First-principles data

- CuAuSn2Sb2 (P-4m2): r2SCAN mixing energy relative to AuSnSb and CuSnSb in the F-43m structure 9.744 meV atom⁻¹